Simulation summary

crystal & space group & case & theory & remark & result \\
\hline
As1 B2 N1 & P$\bar{4}$m2, No. 115 & [001] axis strained uniaxially by -1% & WC & - & energy relative to the unstrained structure 1.153 meV/atom; uniaxial tensile stress (negative in compression) -3.894 GPa \\
PbSiCSn & Pmm2 & -1% uniaxial strain along [010] & rev-vdW-DF2 & doubtful & energy relative to the unstrained structure 0.671 meV/atom \\
ordered Ge$_{0.5}$Si$_{0.5}$O$_2$ & P2$_1$/c, No. 14 & +1% strain along the [010] axis, no transverse cell relaxation & rigid-ion Morse (force field) & - & energy relative to the unstrained structure 1.169 meV/atom; uniaxial tensile stress (negative in compression) 4.211 GPa \\
ordered Ba$_{0.5}$Sr$_{0.5}$HfO$_3$ & P4/mmm, No. 123 & +1% strain along the [001] axis, no transverse cell relaxation & CHGNet 0.3.0+D3(BJ) (machine-learned potential) & - & energy relative to the unstrained structure 1.289 meV/atom; uniaxial tensile stress (negative in compression) 2.942 GPa \\